Simulation summary

When an Os substitutional on Si in zinc blende SiGe (an ordered alloy, charge 0) is calculated with r2SCAN (remark: metastable, as the same atoms form a lower defect), the ⟨q$_{Bader}$⟩ over 4 Ge atoms at 2.4 Å from the defect centre is -0.10 e and the ⟨q$_{Bader}$⟩ over 12 Si atoms at 3.9 Å from the defect centre is 0.33 e.
When a surface Ge atom (bonded to H and 2 Ge, and to Mo of the adsorbate; 0.1 Å above the adsorbate-free surface's top heavy atom) beside reacted MoO2Cl2 (inserted into a surface Ge-Ge bond) on Ge(100)-(2×1):H with H–Ge–Ge–H dimers (coverage 0.78 per nm²) is calculated with r2SCAN on r2SCAN+rVV10 geometries (remark: other products may be lower), the ground-state Bader charge of Ge is 0.30 e and the Bader atomic charge q(Ge) in the core-hole final state, hole charge counted is 0.03 e.